DFT results

Within DFT-r2SCAN, TiNbPt$_2$ (space group P4/mmm, tetragonal) is found to have a first-neighbor distance r(Ti–Pt) of 2.78 Å and a nearest-neighbour spacing d(Nb–Nb) of 2.81 Å.
Within DFT-r2SCAN, Cs$_3$(BF$_4$)F$_2$ (space group Cmc2$_1$, orthorhombic) is found to have a first-neighbor distance r(B–F) of 1.40 Å and a first-neighbor distance r(Cs–F) of 2.72 Å.
Li$_2$AgCrCl$_6$ (space group R3, rhombohedral) was studied in r²SCAN+U, where its first-neighbor distance r(Cr–Cl) equals 2.37 Å, its first-neighbor distance r(Li–Cl) equals 2.49 Å and its first-neighbor distance r(Ag–Cl) equals 2.64 Å.
LaRh5As2 (space group Immm) was studied in DFT-r2SCAN, where its first-neighbor distance r(Rh–As) equals 2.36 Å and its first-neighbor distance r(La–As) equals 3.19 Å.
HgAsBr (space group P2$_1$/m, monoclinic) was studied in r²SCAN+rVV10, where its nearest-neighbour spacing d(As–As) equals 2.50 Å, its first-neighbor distance r(Hg–As) equals 2.52 Å and its first-neighbor distance r(Hg–Br) equals 2.77 Å.
Mg$_6$NiSn (space group P4$_2$cm, tetragonal) was studied in DFT-r2SCAN, where its first-neighbor distance r(Mg–Ni) equals 2.53 Å, its first-neighbor distance r(Ni–Sn) equals 2.64 Å and its first-neighbor distance r(Mg–Sn) equals 2.89 Å.
RbHgSb (space group P6$_3$/mmc, hexagonal) was studied in r²SCAN+rVV10, where its first-neighbor distance r(Hg–Sb) equals 2.79 Å and its first-neighbor distance r(Rb–Hg) equals 3.86 Å.
Within r²SCAN+U, ZnMnSi$_4$O$_{10}$ (space group P4/ncc, tetragonal) is found to have a first-neighbor distance r(Si–O) of 1.60 Å, a first-neighbor distance r(Zn–O) of 2.05 Å and a first-neighbor distance r(Mn–O) of 2.13 Å.
Within r²SCAN+rVV10, IrBi4Br2 (space group C2/m) is found to have a first-neighbor distance r(Ir–Bi) of 2.78 Å, a nearest-neighbour spacing d(Bi–Bi) of 2.89 Å and a first-neighbor distance r(Bi–Br) of 2.93 Å.
C$_{10}$H$_8$ClN (space group Pca2$_1$, orthorhombic) was studied in r²SCAN+rVV10, where its first-neighbor distance r(C–H) equals 1.08 Å, its first-neighbor distance r(C–N) equals 1.32 Å, its nearest-neighbour spacing d(C–C) equals 1.37 Å and its first-neighbor distance r(C–Cl) equals 1.73 Å.
Within DFT-r2SCAN, YbHfRh$_2$ (space group P4/mmm, tetragonal) is found to have a first-neighbor distance r(Hf–Rh) of 2.76 Å and a first-neighbor distance r(Yb–Rh) of 3.00 Å.
Within DFT-r2SCAN, Sr$_2$AgF$_6$ (space group P$\bar{1}$, triclinic) is found to have a first-neighbor distance r(Ag–F) of 2.12 Å and a first-neighbor distance r(Sr–F) of 2.39 Å.